Calculated properties

* trigonal ZrSnSe2Te2 [P-3m1]: HSE06+D3(BJ) calculated band gap 0.0 eV
* triclinic C10H12P2O4 [P-1], 1 GPa: HSEsol calculated band gap 4.5 eV